Calculated properties

## Cu$_3$AgZn (C2/c, #15)
PET-OMat-S (machine-learned potential) results
lowest ω$_{opt}$(Γ) (< 0 if imaginary): 50.85 1/cm